Computed values

| formula | space group | system | method | electronic DOS in a window of about ±0.4 eV centered on the Fermi energy [states/eV per atom] | mean in-plane stress (negative in compression) [GPa] |
|---|---|---|---|---|---|
| Be12Ta | I4/mmm, #139 | +4.5% biaxial strain in the (100) plane | PBEsol | 0.200 | 13.80 |